Within rev-vdW-DF2, the reaction Ti(CH3CH(CH3)O)(NH3)* → Ti(CH3CH(CH3)O)(NH2)* + H* on N/Ti-terminated TiN(100) (remark: the barrier may be too low, as DFT didn't follow the whole path) is found to have a length of the breaking N-H bond in the transition state of 1.31 angstrom, a ν‡ (magnitude of the imaginary frequency, fixed slab) of 1148 cm^-1, a q_ads(TS), net Bader charge of 0.21 e and a zero-point vibrational energy correction to the forward reaction barrier of -0.15 eV.

Within rev-vdW-DF2, the reaction Ta((CH3)3CN)(N(CH3)2)3(NH2)* → Ta((CH3)3CN)(HN(CH3)2)(N(CH3)2)2(NH)* on N-terminated ε-TaN(10-11) is found to have a length of the breaking N-H bond in the transition state of 1.38 angstrom, a N-H bond length in the transition state (forming bond) of 1.34 angstrom, a ν‡ (magnitude of the imaginary frequency, fixed slab) of 1430 cm^-1, a q_ads(TS), net Bader charge of -0.71 e and a zero-point vibrational energy correction to the forward reaction barrier of -0.11 eV.